{"formula": "Ru₇Co", "sg": "No. 225", "case": "at the lattice parameters of CoNi₇", "xc": "GGA-PBEsol", "density of states within about 0.2 eV of the Fermi level [states/eV per atom]": 0.690, "largest spin moment on one atom [μB]": 0.000}